DFT results

| Crystal | System | Functional | Remark | Projection of the CBM state onto Cl [%] | CB edge exchange splitting (minority spin minus majority spin) [eV] |
|---|---|---|---|---|---|
| Cl-doped 2H-MoS2 (P63/mmc) with 1% of S sites substituted (3.7×10²⁰ cm⁻³) | bulk layered, fixed cell of the undoped crystal (r2SCAN+rVV10), periodic neutral dopants, mirror-only m site, SOC excluded | LAK on r2SCAN+rVV10 geometries | not checked against measurements; another form is close in energy, and other methods may prefer it | 1.4 | -0.001 |